DFT results

[HSE06] Si, Sb_Si-C_i pair, charge 0, spin 1/2, about Cs symmetry, nucleus: Si with 4 Si at 2.34 to 2.36 Å, 5.69 Å from the atom with the most spin, mean of 2 alike: spin density integrated over the atom's Voronoi cell = 0.011 electrons, s-orbital spin population in the atom's PAW sphere = 0.002 electrons, p-projected spin magnetization within the atom's PAW sphere = 0.003 electrons, Nd↑ − Nd↓ in the atom's PAW sphere = 0.001 electrons
[rev-vdW-DF2//r²SCAN+rVV10] clean (100)-oriented TiN surface, reaction [C4H9S]* + MoOCl4 → Cl* + [C4H9S]MoOCl3 at a full inhibitor layer of butanethiol (bound by BuSH → C4H9S* + ½ H2; 5.6 per nm²), cell footprint 1.78 nm² (remark: not checked against measurements; from a constrained structure, not a true saddle; the products lie above the transition state; the reference layer relaxed to a lower form; the top may be a constrained point on the way into the layer): apparent barrier (transition state vs. separated reactants) = 1.26 eV
[optB88-vdW//r²SCAN+rVV10] clean (0001) facet of Ru, bis(ethylcyclopentadienyl)ruthenium adsorbed on a full inhibitor layer of trimethylamine (bound by NMe3 → C3H8N* + ½ H2; 3.2 per nm²), less one molecule per cell,, cell footprint 1.57 nm² (remark: not checked against measurements): molecular ΔE_ads (negative for binding) = -1.09 eV
[r2SCAN] amorphous InGaZnO4, Zn atom (bonded to 4 O; 3.41 Å from the defect) at interstitial H (charge +1; as a hydroxyl; nearest metals Ga at 2.3 Å, Zn at 2.4 Å, Zn at 2.6 Å, In at 2.8 Å and In at 2.8 Å) (remark: not checked against measurements; a learned potential made the glass; includes a lasting rearrangement of the glass; without the cell's charged background, about 0.2 eV higher per unit of positive charge; with the core hole its sign may differ): initial-state Zn 1s core-level binding energy shift relative to the Zn average in the defect-free film = -0.04 eV, ΔEB(Zn 1s, initial state) with respect to the same site in the defect-free cell = 0.11 eV
[r²SCAN+rVV10 with HSE06 band edges] romarchite (SnO), Ru_i, each chemical potential set to the energy per atom of the pure element (remark: an unsure finite-size correction; a lower state may be missing; not checked against measurements): energy of defect formation with the Fermi level at the gap centre = 3.15 eV, favoured charge state with the Fermi energy at the middle of the band gap = 2 e
[harmonic transition-state theory on optB88-vdW//rev-vdW-DF2] bond scission of adsorbed CH2F2 that gives CHF2* and H* on iridium (211) (remark: the same calculation in rev-vdW-DF2 missed its lab check on barriers): base-10 logarithm of the forward reaction rate constant in s⁻¹ at 200 °C = 8.0, base-10 logarithm of the forward reaction rate constant in s⁻¹ at 300 °C = 8.7, base-10 logarithm of the forward reaction rate constant in s⁻¹ at 400 °C = 9.1, base-10 logarithm of the per-site reverse rate constant in s⁻¹ at 300 °C and unit coverages = 1.9, log10 of the reactive sticking probability at 300 °C = -3.5
[PBEsol] sphalerite-structure Al0.75Sc0.25N substituted with oxygen on 12.5% of the anion sites and compensating metal vacancies on 4.17% of the cation sites, zero stress, one Al34Sc12N42O6 special quasirandom structure (SQS) (remark: not checked against measurements): ΔE relative to wurtzite = 105.4 meV per formula unit
[RPBE//r²SCAN+rVV10] rearranged variant of OH/a-Al2O3 after 0.9 Cl-for-OH substitutions per nm², simulation cell with a 1.11 nm² cross-section parallel to the surface (remark: one patch of a glass that a learned potential made): ΔE_vac vs. the unmodified surface (referenced to the potential deep in the slab) = 0.31 eV
[r²SCAN+rVV10] α-cristobalite SiO2(101) terminated by 4.9 non-geminal single silanol groups per nm², reaction O-AlMe(OiPr)* + O → O-Al(OiPr)(CH2)* + OH (hydrogen abstraction by a radical; following O-H* + AlMe2(OiPr) → O-AlMe(OiPr)* + CH4; the grafted Al is bonded to one O and one OH of the surface), cell cross-section 1.63 nm² parallel to the surface: transition-state Bader charge of the reacting C atom = -0.76 e, transition-state Bader charge of the reacting H atom = 0.16 e, transition-state Bader charge of the reacting O atom = -0.23 e
[CCSD(T)//ωB97X-D3(BJ)] gas-phase ion-pair dissociation e⁻ + SnCl2I2 → SnClI2⁺ + Cl⁻ + e⁻ (remark: not checked against measurements): thermodynamic threshold energy at 0 K = 7.85 eV
[r²SCAN+rVV10] a free-standing (10-10) film of 6 cation layers cut from wurtzite (P63mc) ZnO, in-plane lattice relaxed, with areas as cut, bare (remark: this method missed its lab check): Δd_1,2/d_bulk (cation layers counted from the surface, average of both surfaces) = -4.7 %, Δd_2,3/d_bulk (cation layers counted from the surface, average of both surfaces) = -1.8 %, Δd_3,4/d_bulk (cation layers counted from the surface, average of both surfaces) = -1.4 %
[HSE06 on r²SCAN+rVV10 geometries] freestanding Hf0.5Zr0.5O2 membrane with (100) faces and 6 cation layers, derived from the polar oIII polymorph (Pca2_1), unpassivated surfaces, lateral cell optimized, polar direction c, Hf and Zr ordered in alternate layers, areas and face polarities refer to the film as cut (remark: not checked against measurements; the film left that phase as it relaxed, and what it became depends on the search): surface excess energy per unit area relative to the parent crystal, averaged over both sides = 1.027 J/m², ΔE vs. bulk monoclinic (P21/c) = 338.9 meV per cation, vacuum level offset ΔE_vac (positive polar face minus negative polar face) = -0.01 eV
[r2SCAN] a-In-Ga-O (cation ratio In:Ga = 3:1), In atom (bonded to 5 O; 3.98 Å from the defect) at an O vacancy holding one H (charge +1; as H on metal; the missing O was bonded to 1 In and 2 Ga; nearest metals Ga at 2.1 Å, In at 2.3 Å, Ga at 2.7 Å, Ga at 3.3 Å and In at 3.5 Å) (remark: not checked against measurements; a learned potential made the glass; without the cell's charged background, about 0.2 eV higher per unit of positive charge; with the core hole its sign may differ): initial-state In 1s core-level binding energy shift relative to the In average in the defect-free film = 0.06 eV, ΔEB(In 1s, initial state) with respect to the same site in the defect-free cell = 0.04 eV
[scalar-relativistic r²SCAN] single gas-phase pair of neutral Ca and Sr atoms, in the lowest electronic state located: splitting between the two lowest-energy electron configurations found (R = 0.9 Å) = 0.05 eV, splitting between the two lowest-energy electron configurations found (R = 1 Å) = 0.17 eV, splitting between the two lowest-energy electron configurations found (R = 1.1 Å) = 0.05 eV, splitting between the two lowest-energy electron configurations found (R = 1.2 Å) = 0.26 eV, splitting between the two lowest-energy electron configurations found (R = 1.3 Å) = 0.08 eV, splitting between the two lowest-energy electron configurations found (R = 1.4 Å) = 0.01 eV
[scalar-relativistic MP2] an isolated pair of neutral Ge and Hf atoms, lowest electronic state found, classical scattering by the repulsive part of the potential, by centre-of-mass energy (remark: not checked against measurements; less sure, as one determinant describes the pair poorly): momentum-transfer cross section at 100 eV = 4.53 Å²
[r²SCAN-D4//ωB97X-D3(BJ) (ωB97X-V for some structures)] gas-phase ligand exchange between MoOF4 and SiH3N(CH3)2 to form MoO(N(CH3)2)F3 and SiH3F (remark: not checked against measurements): activation enthalpy at 298 K relative to the separated reactants on the singlet surface = -21.2 kJ/mol
[r²SCAN+rVV10] La,Ce-codoped m-HfO2 (P21/c), 12.5% La and 6.25% Ce per cation site, compensating V_O on 3.12% of O sites, zero stress, one Hf26La4Ce2O62 special quasirandom structure (SQS): effective coordination number of La = 6.5, average bond length of La = 2.397 angstrom, effective coordination number of Hf = 6.4, average bond length of Hf = 2.123 angstrom, effective coordination number of Ce = 6.6, average bond length of Ce = 2.273 angstrom
[HISS] C [Fd-3m], Be on C's site, net spin 2 μB at charge 0 and 1 μB at charge -1 (remark: the spin is unsure): mass-weighted structural difference ΔQ = (Σ mi ΔR_i²)^½ between charge states 0 and -1 = 0.52 amu^½ Å, maximum atomic displacement between charge states 0 and -1 = 0.11 angstrom
[rev-vdW-DF2] gaseous As4O6 (SMILES O1[As]2O[As]3O[As]1O[As](O2)O3), from the crystal with space group Fd-3m, 2 formula units per primitive cell: magnitude of the molecular dipole = 0.01 D, lowest vibrational frequency in the harmonic approximation = 172 1/cm, average As-O bond distance = 1.821 angstrom
[RPBE on r²SCAN geometries] W [Pm-3n], Cu interstitial migration (remark: not checked against measurements): transition-state solution energy of Cu, highest saddle, vs. elemental bulk Cu = 6.33 eV
[LDA] Sc+Ta co-substituted Hf0.5Zr0.5O2 with the tetragonal P42/nmc structure (cation-site fractions: 6.25% Sc, 6.25% Ta), zero stress, one Hf14Zr14Sc2Ta2O64 special quasirandom structure (SQS) (remark: not checked against measurements): ⟨ε∞⟩ = 5.44
[LDA] few-layer WSe2 (N = 4, stacking order AbA BcB AbA BcB), bottom-up stacking notation, uppercase anions, clamped-ion calculation with symmetric dual-gate doping and 300 K carriers, vacuum potentials extrapolated to the plane halfway between the outermost atoms and taken as top minus bottom (remark: the same calculation in r2SCAN+rVV10 missed its lab check): electrostatic potential step at p = 3×10¹³ cm⁻² = -64.2 mV, electrostatic potential step at p = 1×10¹³ cm⁻² = -74.3 mV, electrostatic potential step at p = 0.3×10¹³ cm⁻² = -70.6 mV, potential jump at n = p = 0 = -67.4 mV, ΔV at ne = 0.3×10¹³ cm⁻² = -68.0 mV, ΔV at ne = 1×10¹³ cm⁻² = -66.0 mV
[PBEsol] wurtzite Ga0.75Sc0.25N doped with 4.17% Lu on the cation sites, zero stress, one Ga34Sc12Lu2N48 special quasirandom structure (SQS) (remark: not checked against measurements): squared thickness-mode coupling factor k_t² = 8.6 %
[ωB97X-D3(BJ)] gas-phase silylation Rh(hfac)(CO)2 + SiH4 → Rh(SiH3)(CO)2 + Hhfac, Hhfac: hexafluoroacetylacetone (enol), hfac: hexafluoroacetylacetonate: length of the first reactant's rhodium–oxygen bond undergoing reaction = 2.05 angstrom, BO_Mayer(Rh–O) of the reacting bond in reactant 1 = 0.74, Hirshfeld atomic charge on rhodium in reactant 1 = 0.25 e, r(H-Si) for the reacting bond of reactant 2 = 1.48 angstrom, Mayer bond order of the second reactant's reacting hydrogen–silicon bond = 0.96